Computed values

## Lu3ScIn2F14 in Imm2
PBEsol results
absorption edge at α = 10 μm⁻¹: 4.521 eV
reflectance (589 nm): 7.706 %
n(589 nm): 1.769
589 nm extinction coefficient: 0.000
n(193 nm): 1.514
193 nm extinction coefficient: 0.316

## scheelite-type ScVO₄ in I4₁/a, No. 88, Hf_V, 1-in-10 replacement
SCAN+rVV10 results
total spin magnetic moment of the cell: 0.999 μB
maximum local spin moment: 0.100 μB

## MgLaPt in P4/nmm, No. 129, Cd_Mg, 1-in-8 replacement
TM results
remark: doubtful: it includes the strain energy of another functional's geometry
substitutional energy: 0.00 eV

## ordered In₀.₅Ga₀.₅S in C2/c, No. 15, (010) face, 11.9 Å thick
HISS results
calculated smallest direct gap: 0.858 eV

## NaInSi2O6 in C2/c, (001) surface, 10.3 Å film
PBEsol results
electron affinity (EA): 4.58 eV

## Cd₂HgSe₂Te in Cm, No. 8, (010) face, 8.8 Å thick
SG4 results
electron affinity (EA): 4.20 eV

## Sc₅PtAu₄ in P4/mmm, No. 123
vdW-DF-cx results
remark: doubtful: it includes the strain energy of another functional's geometry
ΔHf: -0.93 eV atom⁻¹

## Nb6Cr7 in R-3m, (10-11) surface, 12.5 Å film
HISS results
density of states N(E) averaged over approximately EF ± 0.2 eV: 0.609 states/eV per atom

## TiAu₂Al in P4/mmm, No. 123, (110) face, 6.5 Å thick
PBEsol+SOC results
remark: doubtful
density of states N(E) averaged over approximately EF ± 0.2 eV: 0.839 states/eV per atom

## ScNi₅Ga₇ in Imm2, No. 44
SevenNet-0 (machine-learned potential) results
GH: 31.44 GPa
E_Hill: 87.05 GPa
Poisson's ratio (Voigt–Reuss–Hill average): 0.384

## Co₂NiSi₃ in P3̄m1, No. 164, (101̄0) face, 13.5 Å thick
r2SCAN results
density of states N(E) averaged over approximately EF ± 0.2 eV: 0.551 states/eV per atom

## HfTi₂CrC₄ in C2/m, No. 12
r2SCAN results
atomic volume: 10.4 Å^3/atom

## Lu₄Zr₃O₁₂ in P1̄, No. 2, vanadium atom occupying a Zr lattice site (site 2 of 2), 1-in-6 replacement
r2SCAN results
lattice parameter a: 6.209 angstrom
unit-cell edge length b: 6.270 angstrom
c: 6.415 angstrom
average distance from the dopant site to its 6 nearest neighbors: 1.997 angstrom
relative change in volume per atom: -1.440 %

## RuPtP in F4̄3m, No. 216, (110) face, 7.8 Å thick
r2SCAN results
mean nearest-neighbour distance: 2.344 angstrom
distance between the top and bottom atomic planes of the slab: 5.887 angstrom
minimum atomic pair distance r_min: 2.276 angstrom

## ordered BaSe₀.₅Te₀.₅ in Pmmn, No. 59, (010) face, 6.8 Å thick
HSE06 results
calculated smallest direct gap: 2.622 eV

## Sr₄NiPd₃Se₈ in C2/m, No. 12
PBEsol results
atomic volume: 24.8 Å^3/atom